compound	symmetry	system	theory	mean atomic volume [Å³/atom]
NbTi2PbO6	#155	-	DFT-PBE	12
NiCu4	R-3m	-2.4% uniaxial strain along [0001]	PET-OMat-S (machine-learned potential)	11